Calculated properties

Q: What does r²SCAN give for AgCrHfSe4 (silver chromium hafnium selenide) [Imma, orthorhombic]?
A: The C44 is 26.7 GPa, the C55 is 29.6 GPa and the C66 is 14.1 GPa.

Q: What does r2SCAN+rVV10 give for C12H14O2 [P-1]?
A: The C11 is 16.4 GPa, the C12 is 8.6 GPa, the C13 is 12.8 GPa, the C22 is 21.3 GPa, the C23 is 11.4 GPa and the C33 is 30.4 GPa.

Q: What does r²SCAN give for the La-Pd-Sn compound La3Pd2Sn4 [C2/m, monoclinic]?
A: The C11 is 100 GPa, the C12 is 72.3 GPa, the C13 is 40.6 GPa, the C22 is 127 GPa, the C23 is 39.7 GPa and the C33 is 138 GPa.

Q: What does r2SCAN+rVV10 give for Ca(OH)I [C2/m, monoclinic]?
A: The C11 is 37.9 GPa, the C12 is 23.4 GPa, the C13 is 20.6 GPa, the C22 is 72.1 GPa, the C23 is 20.9 GPa and the C33 is 52.4 GPa.

Task: estimate the r²SCAN result for the Ti-Zn-In compound Ti3Zn2In2 [Cmmm, orthorhombic].
Answer: C44 51.7 GPa, C55 80.7 GPa and C66 81.4 GPa

Q: What does r2SCAN+U give for SrBi3Fe3TiO12 [R3, rhombohedral]?
A: The C15 is 0.8 GPa.

Task: estimate the r²SCAN result for Sc6Si2SbSe3 [C2/m, monoclinic].
Answer: C44 68.3 GPa, C55 45.1 GPa, C66 43.2 GPa, C15 9.3 GPa, C25 -5.4 GPa and C35 -6.7 GPa

Task: estimate the r2SCAN+rVV10 result for Cd3Se2S [Cc, monoclinic].
Answer: C44 13.0 GPa, C55 12.9 GPa, C66 17.8 GPa, C15 6.9 GPa, C25 -6.8 GPa and C35 0.0 GPa

Task: estimate the r2SCAN+U+rVV10 result for C6H20CoN2O12 [P-1, triclinic].
Answer: C11 26.6 GPa, C12 18.4 GPa, C13 18.5 GPa, C22 75.5 GPa, C23 26.5 GPa and C33 45.3 GPa

Task: estimate the r²SCAN result for Sc2Pt2In3Ga [Cm].
Answer: C44 72.3 GPa, C55 53.7 GPa, C66 34.6 GPa, C15 -3.5 GPa, C25 1.0 GPa and C35 2.0 GPa

Q: What does r²SCAN give for La4In3Ge [Pmm2]?
A: The C11 is 89.0 GPa, the C12 is 39.3 GPa, the C13 is 29.5 GPa, the C22 is 79.8 GPa, the C23 is 34.4 GPa and the C33 is 97.9 GPa.

Task: estimate the r²SCAN result for Ba3PtO6 (barium platinum oxide) [C2/m, monoclinic] (remark: elastically unstable).
Answer: C44 33.6 GPa, C55 44.0 GPa, C66 3.8 GPa, C15 13.6 GPa, C25 -14.1 GPa and C35 -15.5 GPa

Q: What does r²SCAN give for the Nb-Fe-Pt-Sn compound Nb2FePtSn2 [I-42d, tetragonal]?
A: The C11 is 277 GPa, the C12 is 123 GPa, the C13 is 115 GPa, the C33 is 279 GPa, the C44 is 71.4 GPa and the C66 is 60.9 GPa.

Q: What does r²SCAN give for LiSr2Si3 (lithium strontium silicide) [Fddd, orthorhombic]?
A: The C44 is 31.6 GPa, the C55 is 32.4 GPa and the C66 is 47.0 GPa.

Q: What does r2SCAN+U give for TlMnF4 (thallium manganese fluoride) [C2/c, monoclinic]?
A: The C11 is 66.9 GPa, the C12 is 21.9 GPa, the C13 is 37.1 GPa, the C22 is 55.5 GPa, the C23 is 31.1 GPa and the C33 is 41.2 GPa.

Task: estimate the r²SCAN result for the Nd-Pt-Sn compound NdPtSn [P-62m, hexagonal].
Answer: C11 177 GPa, C12 65.2 GPa, C13 84.8 GPa, C33 165 GPa and C44 59.2 GPa

Q: What does r²SCAN give for Ga2SeS2 [Cc, monoclinic]?
A: The C11 is 55.0 GPa, the C12 is 23.4 GPa, the C13 is 12.4 GPa, the C22 is 75.1 GPa, the C23 is 17.3 GPa and the C33 is 106 GPa.

Q: What does r²SCAN give for BaRhN [P42/mmc]?
A: The C11 is 262 GPa, the C12 is 41.7 GPa, the C13 is 50.3 GPa, the C33 is 128 GPa, the C44 is 28.2 GPa and the C66 is 21.6 GPa.

Task: estimate the r2SCAN+rVV10 result for K2ThSnTe4 (potassium thorium tin telluride) [P2/m, monoclinic].
Answer: C11 60.1 GPa, C12 16.4 GPa, C13 20.2 GPa, C22 57.8 GPa, C23 18.9 GPa and C33 39.6 GPa

Task: estimate the r²SCAN result for Ga11O15N [P1, triclinic].
Answer: C24 -2.2 GPa, C25 4.1 GPa, C26 -0.3 GPa, C34 1.7 GPa, C35 17.2 GPa and C36 -1.8 GPa

Q: What does r²SCAN give for the Au-Zn-In compound Au3Zn2In2 [C2/m, monoclinic] (remark: elastically unstable)?
A: The C11 is 92.6 GPa, the C12 is 74.5 GPa, the C13 is 59.0 GPa, the C22 is 136 GPa, the C23 is 69.9 GPa and the C33 is 110 GPa.

Q: What does r²SCAN give for VFe6Al5 [P2/m]?
A: The C44 is 127 GPa, the C55 is 76.9 GPa, the C66 is 128 GPa, the C15 is -8.7 GPa, the C25 is 3.8 GPa and the C35 is -1.5 GPa.

Task: estimate the r²SCAN result for the Mg-Rh-Ga compound Mg2Rh4Ga3 [C2/m, monoclinic].
Answer: C11 241 GPa, C12 98.0 GPa, C13 86.8 GPa, C22 259 GPa, C23 99.7 GPa and C33 235 GPa

Q: What does r2SCAN+rVV10 give for Rb6OBr4 [R-3c, rhombohedral]?
A: The C11 is 23.5 GPa, the C12 is 9.0 GPa, the C13 is 9.7 GPa, the C33 is 34.0 GPa, the C44 is 10.6 GPa and the C14 is -0.9 GPa.

Q: What does r²SCAN give for the Sr-Ca compound Sr2Ca7 [P-31m, trigonal]?
A: The C11 is 31.0 GPa, the C12 is 9.8 GPa, the C13 is 7.1 GPa, the C33 is 34.9 GPa, the C44 is 7.0 GPa and the C15 is 5.2 GPa.

Q: What does r²SCAN give for Ba2AuGe (barium gold germanide) [Cmcm, orthorhombic]?
A: The C44 is 7.0 GPa, the C55 is 31.3 GPa and the C66 is 11.5 GPa.

Task: estimate the r²SCAN result for the Mg-Zn-Ga compound MgZn4Ga2 [P-1, triclinic].
Answer: C11 108 GPa, C12 39.1 GPa, C13 40.4 GPa, C22 166 GPa, C23 55.0 GPa and C33 62.4 GPa

Q: What does r²SCAN give for La8IrIn2 [C2/m]?
A: The C46 is 2.4 GPa.

Task: estimate the r²SCAN result for Nb4V2Si5 (niobium vanadium silicide) [Ibam, orthorhombic].
Answer: C11 384 GPa, C12 137 GPa, C13 104 GPa, C22 416 GPa, C23 85.4 GPa and C33 386 GPa

Q: What does r²SCAN give for the Fe-Co-Ga compound Fe8Co2Ga [C2/m, monoclinic]?
A: The C46 is 4.9 GPa.

Task: estimate the r²SCAN result for the Sr-Ca-Mg compound Sr4Ca3Mg [P4/mmm, tetragonal].
Answer: C11 26.4 GPa, C12 7.1 GPa, C13 13.7 GPa, C33 18.8 GPa, C44 13.5 GPa and C66 8.2 GPa

Q: What does r²SCAN give for Cs2YbFe(CN)6 [Fm-3m, cubic]?
A: The C11 is 131 GPa, the C12 is 6.9 GPa and the C44 is 4.2 GPa.